DFT results

* Bi4Sb2Te9 (C2/m), sheet, 1 layer: rVV10 cleavage energy E$_{cl}$ 0.4 J/m2
* Hf$_2$TiSe$_3$Te$_3$ (Cm), nanosheet, 2 layers: PBE+D3(BJ) cleavage energy E$_{cl}$ 0.5 J/m2
* In$_2$SeS (P6$_3$mc), nanosheet, 1 layer: PBE+D3(BJ) cleavage energy E$_{cl}$ 0.3 J/m2
* carbon (R$\bar{3}$m), nanosheet, 3 layers: LDA (remark: doubtful: the cell's symmetry or starting geometry may have kept it from a lower structure) cleavage energy E$_{cl}$ 0.1 J/m2